Computed values

BaCaPb (space group P4/nmm); SCAN; mean atomic volume 40 Å³ per atom
Mo4IrRhAl6 (space group P-3m1); PBEsol; mean atomic volume 14 Å³ per atom
Co2Ag2Rh3 (space group Cm); HSEsol (remark: doubtful: the cell isn't fully relaxed); mean atomic volume 14 Å³ per atom
Mg2CdSnSe4 (space group Pmmm); SevenNet-l3i5 (machine-learned potential); mean atomic volume 23 Å³ per atom